According to a learned potential, Reuss's bound at 300 K, on a structure that the potential relaxed and DFT didn't, Cu4MgP2 in P42/mnm has a K_R (300 K, MLIP) of 97.5 GPa.